BaCu2O4 (space group I41/a) was studied in r2SCAN, where its one-dimensional r.m.s. amplitude of vibration of barium atoms at 298 K equals 0.091 Å, its one-dimensional r.m.s. amplitude of vibration of copper atoms at 298 K equals 0.076 Å and its one-dimensional r.m.s. amplitude of vibration of oxygen atoms at 298 K equals 0.096 Å.
Ba5SrTe6 (space group C2/m) was studied in r2SCAN+rVV10, where its NN Sr–Te separation equals 3.41 Å and its NN Ba–Te separation equals 3.48 Å.
Within r2SCAN, LaAsO3 (space group P21/c) (at 300 K) is found to have a lattice component of thermal conductivity (κ_l) of 3.7 W/mK, an isotopically pure κ_ph of 3.7 W/mK, a lattice contribution to the thermal conductivity with 100 nm grains of 2.6 W/mK, a phononic thermal diffusivity of 1.7 mm²/s, a C_V per unit volume of 2.20 MJ/(m³ K) and a heat-capacity-weighted anharmonic linewidth-to-frequency ratio in percent of 2.0.
CaIn2SnO6 (space group R3) was studied in r2SCAN (remark: without LO-TO splitting), where its ω_max(Γ) equals 617 1/cm.